Calculated properties

| Crystal | Symmetry | System | Theory | Result |
|---|---|---|---|---|
| Zr₅Ge₃ | P6₃/mcm, No. 193 | Sn_{Zr} (8-fold site), on 1 of 20 sublattice sites | PBEsol | electronic DOS in a window of about ±0.4 eV centered on the Fermi energy 0.576 states/eV per atom |
| Sr₄P₂ClBr | P2/m, No. 10 | - | LDA | Debye characteristic temperature from elastic data 269.1 K |